First-principles data

Compound & Space group & Functional & Result \\
\hline
MgVB3 & Cmcm & r2SCAN meta-GGA & shortest B–B distance 1.70 Å; minimum V–B interatomic distance 2.28 Å; minimum Mg–B interatomic distance 2.36 Å \\
HgAl2Po4 & I-4 & r2SCAN+rVV10 & minimum Al–Po interatomic distance 2.73 Å; minimum Hg–Po interatomic distance 2.92 Å \\
trigonal manganese(II) chloride (MnCl2) & #164 & r2SCAN+U+rVV10 & minimum Mn–Cl interatomic distance 2.54 Å \\
Y6ScPd3 & Cmc21 & r2SCAN meta-GGA & minimum Sc–Pd interatomic distance 2.64 Å; minimum Y–Pd interatomic distance 2.70 Å \\
monoclinic Sr2CePaN4 & #10 & r2SCAN meta-GGA & minimum Pa–N interatomic distance 2.29 Å; minimum Ce–N interatomic distance 2.50 Å; minimum Sr–N interatomic distance 2.68 Å \\
tetragonal Ni6GaSb & #123 & r2SCAN meta-GGA & minimum Ni–Ga interatomic distance 2.50 Å; shortest Ni–Ni distance 2.50 Å; minimum Ni–Sb interatomic distance 2.56 Å \\
monoclinic BaAu4Sn & #12 & r2SCAN meta-GGA & shortest Au–Au distance 2.75 Å; minimum Au–Sn interatomic distance 2.78 Å; minimum Ba–Au interatomic distance 3.39 Å \\
orthorhombic PdRhIrS4 & #74 & r2SCAN meta-GGA & minimum Pd–S interatomic distance 2.35 Å; minimum Ir–S interatomic distance 2.36 Å; minimum Rh–S interatomic distance 2.37 Å \\